Calculated properties

| Compound | Space group | System | Functional | Result |
|---|---|---|---|---|
| cesium scandium zirconium sulfide (Cs3Sc7Zr3S15) | Cm, #8 | (0 1 0) surface | DFT-r2SCAN | IP 3.84 eV |
| Co4GeSi7 | P-43m, #215 | (1 1 1) surface, no spin | DFT-r2SCAN | surface energy per unit area 1.56 J/m^2 |
| CaY2Be2P4ON10 | P4bm, #100 | - | DFT-HSE06 | computed minimum direct band gap 4.54 eV; bandgap calculated with spin–orbit coupling (SOC) 4.54 eV |
| Cu-Au-Zn compound Cu2AuZn3 | Immm, #71 | - | DFT-r2SCAN | bulk modulus B0 134 GPa |
| Li3Ga3SiTe4Se4 | P2, #3 | (1 0 1) surface | r²SCAN+rVV10 | surface energy per unit area 0.56 J/m^2 |
| Tl2Ba5Mn5(SO4)12 | P2 | - | r²SCAN+U | bulk modulus B0 32 GPa |
| AgPbBiO2Te | P4/nmm, #129 | - | r²SCAN+rVV10 | shear elastic modulus 29 GPa; modulus of elasticity in tension 74 GPa |
| calcium thorium tin oxide (Ca15ThSn16O48) | R3, #146 | - | B3LYP | computed VBM–CBM gap 1.97 eV |